First-principles data

Q: What does DFT (PBEsol) give for Os3Ti2Si (Cmmm, orthorhombic)?
A: The energy of formation is -0.64 eV/atom.

Task: estimate the r2SCAN+rVV10 result for Tb3AsSe3 (I4132, cubic).
Answer: energy of formation -2.08 eV/atom

Q: What does DFT (r2SCAN) give for LiYO2 (Pnma)?
A: The energy of formation is -3.17 eV/atom.

Task: estimate the r2SCAN+rVV10 result for UV2O7(SeO3) (P-1).
Answer: energy of formation -2.32 eV/atom

Q: What does DFT (r2SCAN) give for Fe6SiSb3 (P63/m, hexagonal)?
A: The energy of formation is 0.04 eV/atom.

Task: estimate the DFT (r2SCAN) result for Ru6Ta6AsTe23 (Cm, monoclinic).
Answer: energy of formation -0.40 eV/atom

Task: estimate the DFT (r2SCAN) result for PdCoFe (P4mm, tetragonal).
Answer: energy of formation -0.13 eV/atom

Q: What does hybrid DFT (HSE06) give for Ge2SeS (P-6)?
A: The energy of formation is -0.22 eV/atom.

Task: estimate the DFT (r2SCAN) result for Sc2Hf5NbN8 (P-3m1).
Answer: energy of formation -1.93 eV/atom

Q: What does HSEsol give for Ba2O3 (I41/amd, tetragonal)?
A: The energy of formation is -2.26 eV/atom.

Q: What does DFT (r2SCAN) give for Ir5Si3 (R-3m, rhombohedral)?
A: The energy of formation is -0.64 eV/atom.

Task: estimate the DFT (r2SCAN) result for ZnCuLiGeO4 (Pc, monoclinic).
Answer: energy of formation -1.59 eV/atom

Task: estimate the DFT (r2SCAN) result for Hg2Pd3Se (Cmcm, orthorhombic).
Answer: energy of formation -0.08 eV/atom

Q: What does DFT (r2SCAN) give for Mo2WSc (P4/nmm, tetragonal)?
A: The energy of formation is 0.02 eV/atom.

Task: estimate the DFT (r2SCAN) result for LiReAl2 (P4/mmm).
Answer: energy of formation -0.18 eV/atom

Task: estimate the DFT (r2SCAN) result for Ta4Ir4Sr4Ba3KO24 (P-43m, cubic).
Answer: energy of formation -2.60 eV/atom